ThIrBC in P4/nmm
functional: r²SCAN
bare Drude plasma energy: 3.36 eV
minimum Drude plasma frequency over polarization directions: 3.31 eV
position of the lowest plasmon resonance: 16.79 eV
solar absorptance α_s (opaque): 52 %
T_vis of a 10 nm film: 27 %
hyperbolic bandwidth: 0.00 eV

PdAgAu6 in P4/mmm
functional: r²SCAN
bare Drude plasma energy: 7.08 eV
minimum Drude plasma frequency over polarization directions: 6.93 eV
quasi-static Q_LSPR (−ε_1/ε_2) at 633 nm: 0.90
solar absorptance α_s (opaque): 27 %
T_vis of a 10 nm film: 38 %
hyperbolic bandwidth: 0.00 eV